1. hexagonal GaN, B atom occupying a Ga lattice site (BGa), neutral, 1e20 defects/cm³, averaged over directions: HSE06 (partly with r²SCAN force constants) + T-matrix and Boltzmann transport (remark: the same calculation in r2SCAN missed its lab check; from a small supercell, whose images affect the defect strongly) lattice thermal conductivity κL at 200 K 248 W m-1 K-1, lattice thermal conductivity κL at 400 K 117 W m-1 K-1, lattice thermal conductivity κL at 600 K 78.9 W m-1 K-1
2. alpha-quartz SiO2 in P3221, B on Si's site next to a vacancy of O, charge 0, spin 1/2, about C1 symmetry, nucleus: Si with 3 O at 1.62 to 1.63 Å, with the most spin: r²SCAN on HSE06 geometries atomic spin population (Voronoi partitioning) 0.698 electrons
3. monoclinic HfO2 (P21/c), 50% Zr on cation sites, with adjacent dopant planes stacked along the polar phase's c axis, stress-free, Hf16Zr16O64 cell: r²SCAN+rVV10 (remark: not checked against measurements) direction-averaged optical permittivity 4.74
4. aqueous conversion of [Ge(H3SiO4)(OH)3] (tetrahedral, singlet, ligand bound by 1 O, protonated at O ×3) to [Ge(H3SiO4)(OH)3(H2O)] (trigonal bipyramidal, singlet, ligand bound by 1 O, protonated at O ×3), balanced by liquid water; ligand, in any protonation state: silicate: LC-ωPBE-D3(BJ)/SMD//B3LYP-D4 with no outer waters (remark: not checked against measurements) change in standard Gibbs free energy at 25 °C 25.9 kJ/mol
5. sigma-5 (310)[001] symmetric tilt grain boundary in fcc Au with Sn impurity, one solute atom per 0.54 nm²: r2SCAN (remark: only its sign was checked against measurements) Rice-Wang change in cleavage work per impurity atom (negative when embrittling), impurity at its minimum-energy site on either cleaved surface -0.52 eV, segregation-induced change in ideal work of fracture per unit area, solute at its most stable site on either fracture surface -0.15 J/m2
6. substitutional O at a top-layer Si site of the Si-terminated NbSi2(10-12) surface, O relaxes off the site: RPBE on rescaled rev-vdW-DF2 geometries (remark: the same calculation in rev-vdW-DF2 missed its lab check on pure metals) incorporation energy of O in place of Si (vs. gaseous H2O less H2 for O, crystalline Si for the removed atom) -0.17 eV, impurity segregation energy, E(this site) − E(same site type 4.1 Å deep) -3.21 eV
7. amorphous InGaZnO4 quenched at 270 K/ps, Zn atom (bonded to 3 O; to 4 O without the defect; 2.54 Å from the defect) at an O vacancy holding one H (charge +1; as H on metal; the missing O was bonded to 1 In, 1 Ga and 2 Zn; nearest metals Ga at 1.9 Å, Zn at 2.4 Å, Zn at 2.5 Å, In at 2.8 Å and Ga at 3.3 Å): HSE06 on r²SCAN geometries (remark: such values missed their lab check; a learned potential made the glass) QCC C_Q for Zn-67 56.5 MHz
8. second transition state in the aqueous cleavage of the Si-O bond of Si(OSiH3)2F-OSiH3 (a cluster model of SiO2) by water (helped by NH4⁺), 3 further explicit waters, etchant at 1 mol/L, associative path; at this point: H transfer: ωB97M-V/SMD//B3LYP-D4 WBI(Si–O_leaving) 0.69, partial charge on the central Si from IAO population analysis 1.90 e, IAO atomic charge on the departing O atom -1.02 e
9. clean RuAl(110), Mo atom (in Cl2MoO2; bonded to 2 O and 2 Cl, and to 2 Ru of the surface) of reacted MoO2Cl2 (split into Cl2MoO (on Al and Ru) and O (on Al and Ru)), coverage 1.00 per nm²: PBEsol ΔSCF on r²SCAN+rVV10 geometries (remark: not checked against measurements; other products may be lower; less sure for a transition metal in a compound) vacuum-referenced Mo 3d5/2 binding-energy shift (work function of the adsorbate-free surface added) vs. gas-phase MoO2Cl2 (Mo bonded to 2 O and 2 Cl) -5.15 eV
10. monoclinic (P21/c) ZrO2 with Pb on 9.38% of the cation sites and compensating vacancies on 4.69% of the O sites, stress-free, one quasi-random Zr29Pb3O61 cell: LDA (remark: not checked against measurements) ΔE vs. Pca2_1 -5.4 meV per formula unit
11. free-standing (111) slab of polar orthorhombic (Pca21) HfO2 with 5 cation layers, polar axis c, with 1 H2O taken up on each face per 45 Å² cell: r²SCAN+rVV10 (remark: not checked against measurements) bulk-referenced out-of-plane strain between cation planes 1 and 2 (labeled from the face with positive bound polarization charge) -1.2 %, bulk-referenced out-of-plane strain between cation planes 2 and 3 (labeled from the face with positive bound polarization charge) 0.9 %, bulk-referenced out-of-plane strain between cation planes 3 and 4 (labeled from the face with positive bound polarization charge) 1.1 %, bulk-referenced out-of-plane strain between cation planes 4 and 5 (labeled from the face with positive bound polarization charge) 0.5 %
12. β-Ga2O3 in C2/m, Pt atom occupying a Ga lattice site (PtGa), on the Ga site with 6 O neighbours at a mean 2.00 Å, net spin 0 μB at charge +1 and 1 μB at charge 0: HISS mass-weighted displacement ΔQ between charge states +1 and 0 2.33 amu^½ Å, maximum atomic displacement between charge states +1 and 0 0.28 Å
13. third intermediate in the aqueous cleavage of the Si-N bond of Si(NH2)2F-NH2 (a cluster model of silicon nitride) by F⁻, 3 further explicit waters, etchant at 1 mol/L, associative path; at this point: adduct: ωB97M-V/SMD//B3LYP-D4 WBI(Si–N_leaving) 0.38, partial charge on the central Si from IAO population analysis 1.80 e, IAO atomic charge on the departing N atom -0.77 e, Si-O Wiberg bond order (new bond) 0.71
14. fcc Ir in Fm-3m, Ta migration by the vacancy mechanism, path: the lowest for long-range travel, on Ir's site, paired with a vacancy of Ir: r2SCAN Em 2.64 eV
15. polar Pca2₁ Hf0.5Zr0.5O2 with cation-site fractions of 6.25% Al and 6.25% Ta, stress-free, one quasi-random Hf14Zr14Al2Ta2O64 cell: LDA (remark: not checked against measurements) unit-cell dimension a 5.193 Å, cell length b 4.958 Å, unit-cell dimension along the c axis 4.990 Å
16. 4H-SiC in P6_3mc, vacancy–B complex (VC–BSi), 4H polytype, charge +1, on the C site with 4 Si at 1.88 to 1.90 Å and the Si site with 4 C at 1.89 to 1.90 Å, atom: B with 3 C at 1.64 Å, part of the defect: PBEsol ΔSCF on r²SCAN geometries (remark: such values missed their lab check, which had only other elements) B 1s XPS chemical shift vs. B on the Si site (q = -1) 1.12 eV
17. adjacent C_B + H_ads pair in freestanding 1L h-BN: r²SCAN+rVV10 (remark: the same atoms are lower as another defect; such values missed their lab check) trap level Et − Ev (+2/0) -0.99 eV, (+2/0) charge transition level relative to the vacuum level -7.03 eV
18. MoO(OH)N adsorbed on the Mo/N-terminated (001) surface of β-Mo2N: optB88-vdW//rev-vdW-DF2 (remark: the same calculation in rev-vdW-DF2 missed its lab check) energy of formation from Mo(s), NH3(g), H2O(g) and H2(g) -2.39 eV
19. aqueous cleavage of the Si-O bond of SiF3-OGe(OH)3 (a cluster model of SiGe's oxide) by water (helped by H3PO4), 3 further explicit waters, etchant at 1 mol/L, associative path: LC-ωPBE-D3(BJ)/SMD//B3LYP-D4 (remark: this method missed its lab check; the change with temperature is unreliable) per-bond log10 TST rate (rate in s⁻¹) for 1 M etchant at T = 80 °C 5.0, per-bond log10 TST rate (rate in s⁻¹) for 1 M etchant at T = 160 °C 4.2
20. atomic N adsorbed on Si-terminated HfSi(210) (axes b < c < a): rev-vdW-DF2 d_min(N–Si), adsorbate N to surface Si 1.77 Å, d_min(N–Hf), adsorbate N to surface Hf 2.06 Å
21. gaseous C2F5Cl, name: chloropentafluoroethane: r²SCAN-D4//ωB97X-D3(BJ) (remark: this method's mean absolute error is over its lab check's limit) vertical ionization energy 12.37 eV
22. gas-phase dissociation AsH(iPr)⁻ → AsH⁻ + iPr: ωB97M-V//ωB97X-D3(BJ) (remark: not checked against measurements) dissociation energy D_0 2.27 eV
23. gaseous Ru(CO)3⁻, doublet, anion of: tricarbonylruthenium: ωB97X-D3(BJ) ZPE 0.633 eV, min. harmonic vib. freq. 54 cm-1, ω_max (harmonic) 2015 cm-1
24. monoclinic ZrO2 in P21/c, vacancy of Zr, charge -1, spin 1/2, about C1 symmetry, nucleus: O with 1 O at 1.31 Å and 1 Zr at 2.75 Å, part of the defect and with the most spin: HSE06 (remark: the state is in doubt) isotropic ¹⁷O hyperfine constant A_iso -51.2 MHz, b(¹⁷O) in A∥ = a + 2b -109 MHz, CQ(¹⁷O) 17.9 MHz, η_EFG 0.64, atomic spin population (Voronoi partitioning) 0.635 electrons, net s-electron spin within the atom's projector augmented-wave sphere 0.011 electrons
25. P42/nmc HfO2 containing 12.5 cation% Ta and compensating cation vacancies on 3.12% of the cation sites, stress-free, one quasi-random Hf27Ta4O64 cell: r2SCAN (remark: the same calculation in r2SCAN+rVV10 missed its lab check; the tetragonal cell is distorted, and is tetragonal only on average; linear only in small fields) tr(ε^S)/3 (static, relative) 50.3, smallest principal component of the clamped static dielectric tensor 21.7, intermediate principal static κ at fixed strain 41.9, largest principal low-frequency dielectric constant, clamped (fixed strain) 87.4
26. H on O's site in a stack of amorphous SiO2 between TiN(001) electrodes with 1.7 more O per nm², 2.0 Å from the electrode's outer plane at interface 1, at a site bonded to 2 Si + 1 Ti, 8.6×10¹³ per cm²: r2SCAN (remark: one site in one model) electron transfer to the electrode from the defect (QTAIM/Bader), number of electrons -0.45, shortest bond length of the H atom, to Si 1.5 Å, Bader charge on H -0.73 e
27. the aqueous half-reaction [MoOCl2(OH)2(H2O)]⁻ + H⁺ + e⁻ ⇌ [MoCl2(OH)3(H2O)]⁻: LC-ωPBE-D3(BJ)/SMD//B3LYP-D4 with no outer waters (remark: the same calculation in ωB97M-V/SMD missed its lab check; the method's mean absolute error on like measurements is 0.44 V) standard electrode potential relative to the standard hydrogen electrode (SHE) 0.01 V
28. amorphous InGaO_x (In/Ga = 1/1), O atom (bonded to 3 In and 1 Ga; 2.51 Å from the defect) at an O vacancy (charge 0; the missing O was bonded to 3 In; nearest metals In at 1.7 Å, In at 1.9 Å, In at 2.6 Å, Ga at 3.4 Å and Ga at 3.5 Å): r2SCAN (remark: such values missed their lab check; a learned potential made the glass) ¹⁷O C_Q -2.24 MHz, quadrupolar asymmetry 0.69
29. amorphous multicomponent oxide with In, Ga and Zn cations in a mole ratio of 3:1:2, O atom (bonded to 2 In and 1 Ga; 3.53 Å from the defect) at an O vacancy holding two H (charge +2; as one H on metal and a hydroxyl; the missing O was bonded to 4 In; nearest metals In at 2.0 Å, In at 2.2 Å, In at 2.3 Å, In at 2.5 Å and Ga at 3.5 Å): r2SCAN (remark: not checked against measurements; a learned potential made the glass; includes a lasting rearrangement of the glass; without the cell's charged background, about 0.2 eV higher per unit of positive charge; with the core hole its sign may differ) O 1s binding energy shift without final-state effects, relative to the O average in the defect-free film -0.29 eV, initial-state O 1s core-level shift (CLS) from the same atom's binding energy in the pristine structure 0.08 eV
30. aqueous cleavage of the Si-N bond of Si(OH)3-NHSiH3 (a cluster model of silicon nitride) by NH2OH (by its O), 3 further explicit waters, etchant at 1 mol/L, associative path: ωB97M-V/SMD//B3LYP-D4 (remark: this method missed its lab check; ωB97M-V's Si-N barriers are far below those from measured etch rates) activation free energy at 25 °C (largest rise from the reactants or any earlier minimum) 80.9 kJ/mol, per-bond log10 TST rate (rate in s⁻¹) for 1 M etchant at T = 25 °C -1.4, log_10 of the per-bond second-order Eyring rate constant (M⁻¹ s⁻¹) at 25 °C in the dilute limit -1.4
31. rutile TiO2, (110) film strained 25% of the way to the lattice of RhO2, space group Cmmm, the ideal rutile cell's axes a ≤ b: LDA (remark: the same calculation in PBEsol on the r2SCAN+rVV10 structure missed its lab check) optical dielectric constant along the a axis 7.55, ion-clamped dielectric constant along b 7.55, optical-frequency dielectric constant for E ∥ c 8.88
32. one Ni atom on free-standing monolayer 1T-PtSe2 with one Pt vacancy, where it lands from above, in a periodic sheet of 47 atoms: HSE06+rVV10 on r²SCAN+rVV10 geometries top filled electronic level, measured from the vacuum level on the side where the atom sits -5.59 eV, LUMO level, with the atom-side vacuum level as zero -4.64 eV